Computed values

Compound, Symmetry, Functional, Mean electron effective mass [m_e]
tetragonal Cu3ErPb2Sr2O8, "P4/mmm, No. 123", r2SCAN, 0.95
cubic TiBa4As4, "P-43n, No. 218", r2SCAN+rVV10, 1.60
orthorhombic HfY2O5, "Cmcm, No. 63", r2SCAN, 0.54
monoclinic TmNa3I6, "C2, No. 5", r2SCAN+rVV10, 1.30
monoclinic TiNpRbO5, "C2/c, No. 15", r2SCAN, 3.90
monoclinic Sn2PbCaS4, "P2/m, No. 10", r2SCAN+rVV10, 0.15
tetragonal K2Cs2SI2, "I4/mmm, No. 139", r2SCAN+rVV10, 0.40
monoclinic VF3·2H2O, "P21/c, No. 14", r2SCAN+U+rVV10, 39.00
CuPO4, P21/c, r2SCAN, 2.70
monoclinic LuNO5H2, "P21, No. 4", r2SCAN+rVV10, 10.00
rhombohedral AuSbS2, "R-3m, No. 166", r2SCAN+rVV10, 0.28
monoclinic Tm5B2O6F9, "C2/c, No. 15", r2SCAN, 0.95